Computed values

According to DFT (LDA), hexagonal Br2HIn [No. 194] has a calculated smallest valence-to-conduction band gap at the same k-point of 1.131 eV.
At the DFT-HSE06 level, trigonal Au2MgSi2Sr [No. 164] shows a ΔHf of -0.47 eV per atom.